r2SCAN+rVV10 predicts that isolated Ti(ads) at step B (triangular microfacet) of Pd(111) (remark: the adatom is metastable, as it's lower once it enters or rearranges the surface; the slab's magnetism may be an artefact) has a ΔE(terrace → step foot) of -1.066 eV.
GGA-PBEsol predicts that a single In adatom at a close-packed step of Ta(110) has a ΔE(terrace → step foot) of -0.770 eV.